DFT results

| Formula | System | Theory | Remark | Result |
|---|---|---|---|---|
| Si(100)-(2×1), with one H on each dimer atom | Ge2H6 adsorbed, 1.18 nm² cell | transition-state theory on ωB97M-V//r2SCAN+rVV10 | not checked against measurements | log10 of the rate coefficient for molecular desorption in s⁻¹ at 150 °C 11.2; log10 of the rate coefficient for molecular desorption in s⁻¹ at 250 °C 12.1; log10 of the rate coefficient for molecular desorption in s⁻¹ at 350 °C 12.7; log10 of the rate coefficient for molecular desorption in s⁻¹ at 450 °C 13.1 |
| clean TiN(100) | bis(cyclopentadienyl)dihydridomolybdenum adsorbed on a full inhibitor layer of butanethiol (bound by BuSH → C4H9S* + ½ H2; 5.6 per nm²), 1.78 nm² supercell | transition-state theory on optB88-vdW//r2SCAN+rVV10 | not checked against measurements; the reference layer relaxed to a lower form; with estimated vibrations | log10 of the rate coefficient for molecular desorption in s⁻¹ at 150 °C 12.0; log10 of the rate coefficient for molecular desorption in s⁻¹ at 250 °C 13.0 |
| H-passivated 4H-SiC(0001) with one H atom per top-layer Si | bis(cyclopentadienyl)ruthenium adsorbed, 0.98 nm² supercell | transition-state theory on optB88-vdW//r2SCAN+rVV10 | not checked against measurements; on the hexagonally stacked one of this polytype's two terraces | log10 of the rate coefficient for molecular desorption in s⁻¹ at 150 °C 11.1; log10 of the rate coefficient for molecular desorption in s⁻¹ at 250 °C 12.1; log10 of the rate coefficient for molecular desorption in s⁻¹ at 350 °C 12.7; log10 of the rate coefficient for molecular desorption in s⁻¹ at 450 °C 13.1 |
| clean Ru(0001) surface | (2,4-dimethylpentadienyl)(ethylcyclopentadienyl)ruthenium adsorbed on a full inhibitor layer of acetic acid (bound by AcOH → C2H3O2* + ½ H2; 7.6 per nm²), less one molecule per cell,, 1.57 nm² supercell | transition-state theory on optB88-vdW//r2SCAN+rVV10 | not checked against measurements; with estimated vibrations | log10 of the rate coefficient for molecular desorption in s⁻¹ at 150 °C 11.7 |
| methylated amorphous SiO2 with 2.8 Si-CH3/nm² and 1.4 OH/nm² (model of SiOCH) | pentakis(dimethylamido)tantalum adsorbed on a full inhibitor layer of acetic acid (bound by AcOH + OH* → C2H3O2* + H2O; 0.7 per nm²), 1.45 nm² supercell | transition-state theory on ωB97M-V//r2SCAN+rVV10 | not checked against measurements; one patch of a glass that a learned potential made; the slab may have a lower form; with estimated vibrations | log10 of the rate coefficient for molecular desorption in s⁻¹ at 150 °C 12.1 |
| clean W(110) surface | dichlorobis(cyclopentadienyl)hafnium adsorbed on a full inhibitor layer of (dimethylamino)trimethylsilane (bound by SiMe3(NMe2) → SiC5H14N* + ½ H2; 2.0 per nm²), 1.48 nm² supercell | transition-state theory on r2SCAN+rVV10 | not checked against measurements; with estimated vibrations | log10 of the rate coefficient for molecular desorption in s⁻¹ at 150 °C 12.3 |
| a-Si3N4 with an areal density of 4.3 per nm² for NH2 and 4.3 per nm² for NH | tetrakis(dimethylamido)hafnium adsorbed on a full inhibitor layer of butanoic acid (bound by nPrCOOH + NH2* → C4H7O2* + NH3; 4.3 per nm²), 1.16 nm² supercell | transition-state theory on rev-vdW-DF2//r2SCAN+rVV10 | not checked against measurements; one patch of a glass that a learned potential made; the slab has a lower form; with estimated vibrations | log10 of the rate coefficient for molecular desorption in s⁻¹ at 150 °C 12.3 |
| clean Cu(111) surface | trichloro(cyclopentadienyl)hafnium adsorbed on a full inhibitor layer of butanethiol (bound by BuSH → C4H9S* + ½ H2; 6.1 per nm²), less one molecule per cell,, 1.48 nm² supercell | transition-state theory on optB88-vdW//r2SCAN+rVV10 | not checked against measurements; with estimated vibrations | log10 of the rate coefficient for molecular desorption in s⁻¹ at 150 °C 10.0; log10 of the rate coefficient for molecular desorption in s⁻¹ at 250 °C 11.5; log10 of the rate coefficient for molecular desorption in s⁻¹ at 350 °C 12.5 |
| amorphous HfO2 with 6.7 OH/nm² | methoxo(methyl)bis(methylcyclopentadienyl)hafnium adsorbed on a full inhibitor layer of bis(dimethylamino)dimethylsilane (bound by SiMe2(NMe2)2 + H* → SiC4H12N* + C2H7N; 1.7 per nm²), 1.19 nm² supercell | transition-state theory on optB88-vdW//r2SCAN+rVV10 | not checked against measurements; one patch of a glass that a learned potential made; with estimated vibrations | log10 of the rate coefficient for molecular desorption in s⁻¹ at 150 °C 8.5; log10 of the rate coefficient for molecular desorption in s⁻¹ at 250 °C 10.4; log10 of the rate coefficient for molecular desorption in s⁻¹ at 350 °C 11.8 |
| amorphous Al2O3 with 7.2 OH per nm² | bis(cyclopentadienyl)dimethylhafnium adsorbed, 1.11 nm² cell | transition-state theory on rev-vdW-DF2//r2SCAN+rVV10 | not checked against measurements; includes a surface proton's move; one patch of a glass that a learned potential made; the slab has a lower form | log10 of the rate coefficient for molecular desorption in s⁻¹ at 150 °C 11.8 |
| m-ZrO2(-111) hydroxylated with 4.5 bridging OH nm⁻² | tetrakis(dimethylamido)hafnium adsorbed on a full inhibitor layer of ethanol (bound by EtOH + OH* → C2H5O* + H2O; 4.5 per nm²), 1.33 nm² supercell | transition-state theory on optB88-vdW//r2SCAN+rVV10 | not checked against measurements; with estimated vibrations | log10 of the rate coefficient for molecular desorption in s⁻¹ at 150 °C 10.4; log10 of the rate coefficient for molecular desorption in s⁻¹ at 250 °C 12.1 |
| clean Mo(110) surface | bis(tert-butylimido)bis(dimethylamido)molybdenum adsorbed on a full inhibitor layer of pyridine (bound by pyridine → C5H4N* + ½ H2; 4.6 per nm²), 1.54 nm² supercell | transition-state theory on r2SCAN+rVV10 | not checked against measurements; with estimated vibrations | log10 of the rate coefficient for molecular desorption in s⁻¹ at 150 °C 11.7 |